monoclinic HfO₂, Tc-for-Hf substitution, charge +1, spin 1, about C1 symmetry, nucleus: O with 1 Tc at 1.97 Å and 2 Hf at 2.11 to 2.15 Å, 1.97 Å from the atom with the most spin
functional: r2SCAN on HSE06 geometries
remark: in a test radical the isotropic part was over 25% off the all-electron value
isotropic ¹⁷O hyperfine constant A$_{iso}$: -6.65 MHz
anisotropic ¹⁷O hyperfine coupling constant b (A∥ = a + 2b): -6.45 MHz